r²SCAN run on fergusonite LuNbO4 (C2/c) finished: hole mass (harmonic mean over directions) = 1.833 m_e